First-principles data

| crystal | symmetry | case | experiment | functional | remark | result |
|---|---|---|---|---|---|---|
| TiIrGe | Pnma | neutral H interstitial, 24-atom cell | - | BEEF-vdW | - | electronic DOS in a window of about ±0.4 eV centered on the Fermi energy 0.658 states/eV per atom |
| ZrPt6Ag | P4/mmm | - | - | LDA | - | electronic DOS in a window of about ±0.4 eV centered on the Fermi energy 0.748 states/eV per atom |
| PdNiAuIn2 | P3m1 | neutral Au-on-Ni antisite (next to 1 Au, 7 In and 3 Ni), 30-atom cell | - | BEEF-vdW | - | electronic DOS in a window of about ±0.4 eV centered on the Fermi energy 0.429 states/eV per atom |
| NbFePd14 | P4/mmm | - | - | HSE12s | - | electronic DOS in a window of about ±0.4 eV centered on the Fermi energy 0.516 states/eV per atom; spin polarisation near the Fermi level -31.40 %; max. atomic spin moment ms 4.042 μ_B |
| HfTe2 (hafnium ditelluride) | P6_3mc | scandium-for-hafnium substitution (Sc_Hf), 1 out of 8 | - | vdW-DF-cx | - | electronic DOS in a window of about ±0.4 eV centered on the Fermi energy 0.229 states/eV per atom |
| Hf4AlC2Te | P-6m2 | neutral Al-on-Hf antisite (site 1 of 2), 32-atom cell | - | revTPSS | - | electronic DOS in a window of about ±0.4 eV centered on the Fermi energy 0.295 states/eV per atom |
| Ta4MoS10 | R3m | vanadium-for-tantalum substitution (site 4 of 4), 25% V substitution | - | BEEF-vdW | - | electronic DOS in a window of about ±0.4 eV centered on the Fermi energy 0.472 states/eV per atom; spin polarisation near the Fermi level -9.10 %; total magnetic moment per cell 0.913 μ_B; max. atomic spin moment ms 0.894 μ_B |
| YPd5Al2 | Fmmm | tin-for-aluminum substitution (Sn_Al), 1 out of 8 | - | HSE06 | - | electronic DOS in a window of about ±0.4 eV centered on the Fermi energy 0.200 states/eV per atom |
| U3Pt3Sn4 | I-43d | - | - | r2SCAN | not the ground state | electronic DOS in a window of about ±0.4 eV centered on the Fermi energy 1.292 states/eV per atom; spin polarisation near the Fermi level 29.37 %; max. atomic spin moment ms 2.267 μ_B |
| Hf3Ti5N8 | R-3m | zirconium-for-hafnium substitution (Zr_Hf) (site 1 of 2), 11.1% Zr substitution | - | r2SCAN | - | electronic DOS in a window of about ±0.4 eV centered on the Fermi energy 0.377 states/eV per atom |
| B1 plutonium monoantimonide | - | - | ordered moment = 0.75 μB (NaCl type, for Pu, ferromagnetic phase) | PBEsol+SOC | - | electronic DOS in a window of about ±0.4 eV centered on the Fermi energy 2.718 states/eV per atom; max. atomic spin moment ms 4.632 μ_B; largest magnitude of the atomic orbital moment μL 3.022 μ_B |
| Pt4AuZn10 | C2/m | neutral zinc self-interstitial (Zn_i), cell size N_atoms = 45 | - | PBEsol | - | electronic DOS in a window of about ±0.4 eV centered on the Fermi energy 0.331 states/eV per atom |
| Y6SiS5 | C2/m | selenium-for-sulfur substitution (Se_S) (site 2 of 3), 20% Se substitution | - | LAK | - | electronic DOS in a window of about ±0.4 eV centered on the Fermi energy 0.362 states/eV per atom |
| HfZrTi2Si8 | Pmm2 | - | - | r2SCAN-L | - | electronic DOS in a window of about ±0.4 eV centered on the Fermi energy 0.279 states/eV per atom |
| Sc4SbTe3 | I4/mmm | - | - | LDA | - | electronic DOS in a window of about ±0.4 eV centered on the Fermi energy 0.659 states/eV per atom |
| Mn2Fe2Co | I4/mmm | neutral cobalt-on-iron antisite defect (Co_Fe), cell size N_atoms = 25 | - | vdW-DF2 | - | electronic DOS in a window of about ±0.4 eV centered on the Fermi energy 1.352 states/eV per atom; spin polarisation near the Fermi level 11.13 %; total magnetic moment per cell 43.08 μ_B; max. atomic spin moment ms 2.438 μ_B |